{"formula": "SnSb2O6", "sg": "R3, No. 146", "case": "R3 configuration, 80% heteroatomic pairs", "xc": "SevenNet-0 (machine-learned potential)", "energy relative to the R3 order with 50% unlike pairs [meV/atom]": -0.249}